{"formula": "ordered Al2.5In0.5N2As", "sg": "Cm", "xc": "RPBE+D3", "DOS near EF (about ±0.4 eV) [states/eV per atom]": 0.043}
{"formula": "PbSi5C3Ge3", "sg": "Cm", "xc": "LAK", "DOS near EF (about ±0.4 eV) [states/eV per atom]": 0.124}
{"formula": "Ta3Nb2VN6", "sg": "Pm", "case": "-3% biaxial strain in the (100) plane", "xc": "rVV10", "DOS near EF (about ±0.4 eV) [states/eV per atom]": 0.116}
{"formula": "SnMoS4", "sg": "P21/m", "case": "-1% biaxial strain in the (001) plane", "xc": "vdW-DF-C09", "DOS near EF (about ±0.4 eV) [states/eV per atom]": 0.248}
{"formula": "Ta3AlC2 MAX phase", "xc": "optB88-vdW", "DOS near EF (about ±0.4 eV) [states/eV per atom]": 0.200}
{"formula": "Hf3ZrNb2N6", "sg": "P3m1", "case": "+2.4% biaxial strain in the (0001) plane, other dimensions held", "xc": "r²SCAN", "DOS near EF (about ±0.4 eV) [states/eV per atom]": 0.381, "mean in-plane stress σ∥ (positive = tensile) [GPa]": 14.31}
{"formula": "ordered Ru2Si0.25Ge0.75", "sg": "P-6m2", "xc": "PBEsol", "remark": "doubtful: the average over energy may be far from the value at the Fermi level itself, and can even change the other way", "DOS near EF (about ±0.4 eV) [states/eV per atom]": 1.241}
{"formula": "MoVSn2Se8", "sg": "P2/m", "xc": "PBEsol", "DOS near EF (about ±0.4 eV) [states/eV per atom]": 0.580}